Calculated properties

(11$\bar{2}$0) trigonal Mg$_{2}$CdZnSe$_{4}$ surface [P3m1], film 4.2 angstroms in thickness
functional: DFT (PBEsol)
E$_{vac}$ − E$_{VBM}$: 6.2 eV